Simulation summary

compound; system; functional; remark; bond length O-Ga [Å]; bond length O-Zn [Å]; bond length O-In [Å]; bond length O-Ru (to the adsorbate) [Å]
bare amorphous InGaZnO4; "surface O atom (bonded to Ga, Zn and In, and to Ru of the adsorbate; 2.0 Å below the adsorbate-free surface's top heavy atom) beside intact adsorbed RuO4, coverage 0.86 per nm²"; r2SCAN+rVV10; one small patch, and a learned potential made the glass; 1.91; 1.97; 2.16; 2.42